Computed values

AlVO4 (aluminum vanadate) (I-4), vanadium-on-Al antisite, defect formation energy minimized over growth conditions by r2SCAN with HSE06 band edges (remark: further charges may be stable) -> energy of defect formation with the Fermi level at the gap centre 0.51 eV
PrInO3 (praseodymium indate) (Pnma), In-on-Pr antisite, in the growth that favours it most by r2SCAN with HSE06 band edges (remark: further charges may be stable) -> energy of defect formation with the Fermi level at the gap centre 0.86 eV
MgBa4Si2N6 (Fddd), K at the Ba position (K_Ba), 16g site at (0.12, 0.12, 0.47), under growth conditions most favorable to the defect by r2SCAN with HSE06 band edges -> energy of defect formation with the Fermi level at the gap centre 1.06 eV
BaSbO(BO3) (Pnma), Ba on Sb's site, in the growth that favours it most by r2SCAN with HSE06 band edges -> energy of defect formation with the Fermi level at the gap centre 1.42 eV
Ti3O3N2 (Cmcm), H interstitial (H_i), defect formation energy minimized over growth conditions by r2SCAN with HSE06 band edges -> energy of defect formation with the Fermi level at the gap centre 0.16 eV
Cd2Na14O9 (P-3), Li at the Cd position (Li_Cd), defect formation energy minimized over growth conditions by r2SCAN with HSE06 band edges (remark: further charges may be stable) -> energy of defect formation with the Fermi level at the gap centre 0.72 eV
LaGeBO5 (lanthanum borogermanate) (P3_1), Ge-on-B antisite (Ge_B), defect formation energy minimized over growth conditions by r2SCAN with HSE06 band edges (remark: further charges may be stable) -> energy of defect formation with the Fermi level at the gap centre 0.77 eV
bixbyite indium oxide (Ia-3), Hf at the In position (Hf_In), defect on 24d at 0.28, 0, 0.25, under the growth conditions where it forms most easily by r2SCAN with HSE06 band edges (remark: further charges may be stable; Its formation energy is below zero at every Fermi level, so either the crystal takes up this defect in bulk, or a competing phase that would limit it isn't listed) -> energy of defect formation with the Fermi level at the gap centre -1.51 eV